α-cristobalite-type SiO2(101) with a surface NH2 concentration of 4.9 × 10¹⁸ m⁻², O atom (in C4H10AlO; bonded to C and Al; accepting an H bond from N) of the adsorbed product of the step N-H* + AlMe2(OiPr) → N-AlMe(OiPr)* + CH4, surface concentration Γ = 0.61 nm⁻² by HSE06 ΔSCF on r2SCAN+rVV10 geometries (remark: its lab check passed, but had no case like this; one of several forms of this termination; the surface is metastable, as it has a lower form; the product may have lower forms) => O 1s BE (vs. E_vac of the adsorbate-free surface, one-point calibration to experiment) 535.00 eV, O 1s binding energy shift relative to the substrate peak -1.30 eV
(0001)-oriented α-Al2O3 with its surface hydroxylated to 15.3 bridging OH per nm², surface O atom (bonded to H and 2 Al, and to Ta of the adsorbate; donating 2 H bonds to O; 0.2 Å above the adsorbate-free surface's top heavy atom) beside intact adsorbed Ta(NtBu)(NMe2)3, surface concentration Γ = 0.73 nm⁻² by HSE06 ΔSCF on r2SCAN+rVV10 geometries (remark: its lab check passed, but had no case like this) => O 1s BE (vs. E_vac of the adsorbate-free surface, one-point calibration to experiment) 535.49 eV, O 1s binding energy shift relative to the substrate peak 1.33 eV
(0001) face of hexagonal-phase La2O3 after hydroxylation, with OH at an areal density of 10.0 nm⁻², surface O atom (bonded to H and 2 La, and to Ta of the adsorbate; donating an H bond to O; level with the adsorbate-free surface's top heavy atom) beside the adsorbed product of the step O-H* + Ta(NtBu)(NEt2)3 → O-Ta(NtBu)(NEt2)2* + HNEt2, surface concentration Γ = 0.83 nm⁻² by r2SCAN ΔSCF on r2SCAN+rVV10 geometries (remark: its lab check passed, but had no case like this; one of several forms of this termination; the surface is metastable, as it has a lower form; the product may have lower forms; a little less sure, as it converged slowly) => O 1s BE (vs. E_vac of the adsorbate-free surface, one-point calibration to experiment) 534.54 eV
hydroxylated m-HfO2(-111) with terminal and bridging OH coverages of 2.3 and 2.3 nm⁻², surface O atom (bonded to 2 Hf, and to Cu of the adsorbate; 0.7 Å below the adsorbate-free surface's top heavy atom) beside the adsorbed product of the step O-H* + Cu(hfac)(vtms) → O-Cu(vtms)* + Hhfac (vtms = vinyltrimethylsilane), surface concentration Γ = 0.76 nm⁻² by r2SCAN ΔSCF on r2SCAN+rVV10 geometries (remark: its lab check passed, but had no case like this; the product may have lower forms; less sure, as electrons probably drifted into a level that the hole pulls down) => O 1s BE (vs. E_vac of the adsorbate-free surface, one-point calibration to experiment) 534.87 eV, O 1s binding energy shift relative to the substrate peak -0.33 eV, O 1s final-state shift vs. the substrate line 0.02 eV
hydroxylated anatase TiO2(001), with 4.7 terminal OH per nm², surface O atom (bonded to H and 2 Ti; donating an H bond to O; 1.2 Å below the adsorbate-free surface's top heavy atom; one of 2 alike) beside the adsorbed product of the step O-H* + Zr(NMe2)4 → O-Zr(NMe2)3* + HNMe2, coverage 0.78 per nm² by r2SCAN ΔSCF on r2SCAN+rVV10 geometries (remark: its lab check passed, but had no case like this; the real surface's full reconstruction is left out; the product may have lower forms) => O 1s BE (vs. E_vac of the adsorbate-free surface, one-point calibration to experiment) 536.62 eV, O 1s binding energy shift relative to the substrate peak 0.97 eV, O 1s core-level shift excluding final-state screening, relative to the same line of the substrate 0.05 eV, O 1s final-state shift vs. the substrate line 0.92 eV
(0001)-oriented wurtzite-phase ZnO, surface-hydroxylated to 5.6 bridging OH groups/nm², surface O atom (bonded to 2 H and Zn; donating 3 H bonds to O; 0.5 Å above the adsorbate-free surface's top heavy atom) beside reacted H2O2 (split into HO2 (on Zn) and H (on O)), surface concentration Γ = 0.92 nm⁻² by PBEsol ΔSCF on r2SCAN+rVV10 geometries (remark: the slab has an unscreened polarization field; the slab's own field lowers the top's lines by roughly 0.2 eV against the substrate's; other products may be lower) => O 1s BE (vs. E_vac of the adsorbate-free surface, one-point calibration to experiment) 535.92 eV, O 1s binding energy shift relative to the substrate peak 2.39 eV
hydroxyl-covered monoclinic ZrO2(-111) with a bridging OH density of 4.5 × 10¹⁴ cm⁻², O atom (bonded to H and C; donating an H bond to O) of intact adsorbed EtCOOH, surface concentration Γ = 0.75 nm⁻² by HSE06 ΔSCF on r2SCAN+rVV10 geometries (remark: its lab check passed, but had no case like this; at best metastable, as a reacted form is lower; a bond of the surface opens) => O 1s BE (vs. E_vac of the adsorbate-free surface, one-point calibration to experiment) 537.48 eV, O 1s binding energy shift relative to the substrate peak 2.84 eV
m-HfO2(010) with TiN(001) top and bottom electrodes and 3.7 additional O atoms per nm², O atom (bonded to 1 Si at 1.69 Å and 3 Hf at 2.28 to 2.50 Å; bonded to the added Si; 4.2 Å into the monoclinic HfO2(010) from the electrode's outer plane) at Si on Hf's site (3.6 Å into the monoclinic HfO2(010) from the electrode's outer plane) in a stack by LAK ΔSCF on r2SCAN geometries (remark: atoms' shifts narrowly missed their lab check; one small model of the interface; includes a wider rearrangement of the stack; the oxide's binding energies are probably too high) => Fermi-level-referenced O 1s binding energy (calibrated with one measured line) 531.83 eV
(OH + H)/Si(100)-(2×1) (one pair per dimer, all OH on one side of the row), O atom (in CH2O; bonded to C, and to Si of the surface) of reacted HCHO (inserted into a surface Si-Si bond), surface concentration Γ = 0.85 nm⁻² by r2SCAN ΔSCF on r2SCAN+rVV10 geometries (remark: the surface is metastable, as it has a lower form; other products may be lower) => O 1s BE (vs. E_vac of the adsorbate-free surface, one-point calibration to experiment) 536.28 eV
bare W(110) surface, O atom (bonded to H and O) of intact adsorbed H2O2, surface concentration Γ = 0.88 nm⁻² by r2SCAN ΔSCF on r2SCAN+rVV10 geometries (remark: its lab check passed, but had no case like this; at best metastable, as a reacted form is lower) => O 1s BE (vs. EF, one-point calibration to experiment) 531.11 eV
Ti3AlC(001)/m-HfO2(001)/Ti3AlC(001) MIM structure, O atom (bonded to 2 Hf at 2.01 to 2.02 Å and 1 Ti at 2.11 Å; 2.9 Å from the defect's centre; 2.1 Å into the monoclinic HfO2(001) from the electrode's outer plane) at interstitial B (0.6 Å outside the electrode's outer plane) in a stack by PBEsol ΔSCF on r2SCAN geometries (remark: atoms' shifts narrowly missed their lab check; one small model of the interface; the stack's own moments are left out; the oxide's binding energies are probably too high) => Fermi-level-referenced O 1s binding energy (calibrated with one measured line) 530.80 eV
non-crystalline InGaZnO4 carrying 6.9 OH per nm² of surface, surface O atom (bonded to 2 Ga and In, and to In of the adsorbate; 2.7 Å below the adsorbate-free surface's top heavy atom) beside the adsorbed product of the step O-InCl2* + H2O → O-InCl(OH)* + HCl (earlier: InCl3 monomer binds at O-H and loses Cl as HCl), surface concentration Γ = 0.86 nm⁻² by PBEsol ΔSCF on r2SCAN+rVV10 geometries (remark: its lab check passed, but had no case like this; one small patch, and a learned potential made the glass; the surface is metastable, as it has a lower form; the product may have lower forms) => O 1s BE (vs. E_vac of the adsorbate-free surface, one-point calibration to experiment) 535.33 eV, O 1s binding energy shift relative to the substrate peak 0.68 eV
bare (100) face of TiN, O atom (bonded to C and Si, and to Ti of the surface; O-C 1.42 Å, O-Si 1.71 Å, O-surface Ti 2.27 Å) of intact adsorbed Si(nPr)(OMe)3, surface concentration Γ = 0.56 nm⁻² by RPBE ΔSCF on r2SCAN+rVV10 geometries (remark: its lab check passed, but had no case like this; the hole is probably overscreened in this small cell) => O 1s BE (vs. EF, one-point calibration to experiment) 533.40 eV
bare MgO(100), surface O atom (bonded to 5 Mg, and to W of the adsorbate; 0.3 Å above the adsorbate-free surface's top heavy atom) beside the adsorbed product of the step WF6 → WF5* + F*, coverage 0.71 per nm² by PBEsol ΔSCF on r2SCAN+rVV10 geometries (remark: its lab check passed, but had no case like this; the product may have lower forms) => O 1s BE (vs. E_vac of the adsorbate-free surface, one-point calibration to experiment) 534.47 eV, O 1s binding energy shift relative to the substrate peak 0.43 eV
bare Ru(0001) surface, O atom (bonded to C and Hf, and to Ru of the surface) of intact adsorbed Hf(MeCp)2Me(OMe), surface concentration Γ = 0.63 nm⁻² by RPBE ΔSCF on r2SCAN+rVV10 geometries (remark: its lab check passed, but had no case like this; partly dissociated, with a bond stretched by over 18%; at best metastable, as a reacted form is lower) => O 1s BE (vs. EF, one-point calibration to experiment) 531.71 eV